DFT-PBEsol gives the (10-10) facet of Sc4Rh2CoPd (space group No. 166) (t_film = 6.5 Å) a surface formation energy of 1.86 J m-2.
HISS predicts that neutral calcium on the gallium site (site 2 of 3) in Ca2Cu3ZnGa4 (space group No. 115) (30 atoms per supercell) has a mean density of states in a window of roughly ±0.4 eV centred on EF of 0.319 states/eV per atom.
DFT-HSE06 gives a neutral Ba vacancy (14-fold site) in Ba3Cu3Si2 (space group R-3m) (32-atom cell) a mean density of states in a window of roughly ±0.4 eV centred on EF of 0.287 states/eV per atom.
DFT-r2SCAN predicts that the (100) facet of Rb2GeBr2I2 (space group No. 139) (t_film = 13.6 Å) has a surface formation energy of 0.17 J m-2.
DFT-PBEsol predicts that Ca2Rh2Zn (space group No. 15) has a mean density of states in a window of roughly ±0.2 eV centred on EF of 0.688 states/eV per atom, a VRH shear modulus G of 27.38 GPa, a modulus of elasticity (Hill average) of 73.30 GPa, a Voigt-Reuss-Hill Poisson ratio ν_VRH of 0.339, a longitudinal wave velocity of the polycrystalline aggregate of 4.371 km/s and a transverse sound velocity vt of the polycrystalline aggregate of 2.159 km/s.
DFT-PBEsol gives neutral interstitial tin in Cs2SnZn2Te4 (space group No. 2) (27-atom supercell, referenced to the pure elements) an E_f of 1.77 eV.
DFT-PBEsol gives the (010) facet of Sr2Ag2Ge (space group No. 15) (t_film = 11.9 Å) a mean density of states in a window of roughly ±0.2 eV centred on EF of 0.443 states/eV per atom.
DFT (LDA) gives GeSe (space group Imm2) (remark: doubtful: it includes the strain energy of another functional's geometry) a formation energy per atom of -0.13 eV per atom. As measured, GeSe (Pnma) has a formation enthalpy of -50.3 kJ/mol (298.15 K, fluorine combustion calorimetry).
MACE-MPA-0 (machine-learned potential) gives YLu2Ni3In3 (space group No. 38) a transverse sound velocity vt of the polycrystalline aggregate of 2.045 km/s and a θD from the mean sound velocity of 251.4 K.
r2SCAN+SOC predicts that B6C (space group No. 166) has a mean density of states in a window of roughly ±0.4 eV centred on EF of 0.148 states/eV per atom.
DFT-HSE06 gives a neutral lanthanum monovacancy in LaRh2B2N (space group No. 139) (30 atoms per supercell) a mean density of states in a window of roughly ±0.4 eV centred on EF of 0.148 states/eV per atom.
PET-OMat-S (machine-learned potential) predicts that Fe25Ir2 (space group I4/mmm) (middle pair) has a pair interaction energy (negative = attractive) of -0.054 eV.
v2-sregTM gives a neutral palladium monovacancy in Hf2MoPd (space group No. 225) (32 atoms per supercell) a mean density of states in a window of roughly ±0.4 eV centred on EF of 0.606 states/eV per atom.
DFT-r2SCAN gives the (100) facet of TiAl2 (space group No. 59) (t_film = 7.7 Å) a mean nearest-neighbour (NN) spacing of 2.742 Å, a height difference between the highest and lowest nuclei in the film of 5.992 Å and a shortest interatomic distance d_min of 2.709 Å.
DFT-PBEsol gives the (11-20) surface of Ru2CoAg (space group P3m1) (6.7 Å film) a mean nearest-neighbour (NN) spacing of 2.489 Å, a height difference between the highest and lowest nuclei in the film of 5.735 Å and a shortest interatomic distance d_min of 2.311 Å.
DFT-r2SCAN predicts that the (010) facet of BaMo2F8 (space group No. 71) (t_film = 4.2 Å) (remark: not the ground state) has a largest atomic spin magnetic moment of 1.949 Bohr magnetons.
OFR2 predicts that indium substituting for niobium in NbPd2 (space group No. 71) (substituted fraction x = 1/9) (remark: doubtful: it includes the strain energy of another functional's geometry) has a ΔE_sub of 0.55 eV.
HISS predicts that the (001) facet of Fe2Ge (space group No. 139) (t_film = 11.6 Å) has a mean density of states in a window of roughly ±0.2 eV centred on EF of 0.250 states/eV per atom, a degree of spin polarisation around EF of -29.07 % and a largest atomic spin magnetic moment of 3.076 Bohr magnetons.
DFT-HSE06 predicts that the (101) facet of SnGe4 (space group No. 88) (slab thickness 9.9 Å, H-passivated) (remark: doubtful: it includes the strain energy of another functional's geometry) has an excess energy per unit surface area vs. the bulk and free H2 molecules of 0.386 J m-2.
DFT-HSE06 predicts that a (10-10) slab of Ba2TiMnSe6 (roughly 12 angstroms thick) (remark: not the ground state) has a net magnetic moment μ of 0.30 μB per atom.
DFT-PBEsol gives lead substituting for aluminum in Cu7Al (space group No. 225) (substituted fraction x = 1/4) a ΔE_sub of 2.05 eV.
PET-OMat-S (machine-learned potential) predicts that Cr2Rh3 (space group No. 139) (remark: without LO-TO splitting) has a highest-frequency Γ mode without LO–TO splitting of 277 cm-1.
DFT-HSE06 predicts that neutral hydrogen at an interstitial site in IrAl5 (space group No. 140) (24-atom simulation cell, Ir-rich chemical potentials) (remark: doubtful: it includes the strain energy of another functional's geometry) has an E_f of 0.10 eV.
PBEsol+DMFT predicts that Mn substituting for Cd (site 3 of 3) in Mg2Cd3S4Se (space group R3m) (16.7% Mn) has a maximum long-time d-shell magnetic moment in the paramagnetic phase of 4.812 Bohr magnetons and a maximum equal-time d-shell moment of 4.831 Bohr magnetons.
DFT-HSE06 predicts that HfPt6Cu (space group No. 123) has a mean density of states in a window of roughly ±0.4 eV centred on EF of 0.612 states/eV per atom.
DFT-PBEsol predicts that a neutral Sc-on-In antisite in Sc3InAl2N6 (space group Pmmm) (48-atom cell) has a mean outward displacement of first-shell atoms from the defect site of -0.058 Å and a largest displacement magnitude among host-lattice atoms of 0.060 Å.
DFT-HSE06 predicts that Ti3Rh2Au (space group No. 123) has a mean density of states in a window of roughly ±0.4 eV centred on EF of 0.462 states/eV per atom, a degree of spin polarisation around EF of 5.78 % and a largest atomic spin magnetic moment of 1.031 Bohr magnetons.
DFT-PBEsol gives vanadium substituting for titanium in potassium metatitanate (K2TiO3) (space group No. 63) (substituted fraction x = 1/6) a net spin magnetisation per cell of 1 Bohr magnetons and a largest atomic spin magnetic moment of 0.683 Bohr magnetons.
DFT-HSE06 gives the (11-20) facet of Zr4SiC2P (space group No. 187) (t_film = 6.7 Å) (remark: doubtful: it includes the strain energy of another functional's geometry) a surface formation energy of 2.08 J m-2.
DFT (LDA) gives the (11-20) facet of YCu3P2 (space group No. 164) (t_film = 7.9 Å) (remark: doubtful: it includes the strain energy of another functional's geometry) a surface formation energy of 1.19 J m-2.
MACE-MPA-0 (machine-learned potential) gives VPdAu (space group No. 107) a formation energy per atom of -0.13 eV per atom.
HSEsol gives the (100) facet of vanadium dioxide (VO2) (space group No. 2) (t_film = 9.2 Å) a largest atomic spin magnetic moment of 1.441 Bohr magnetons.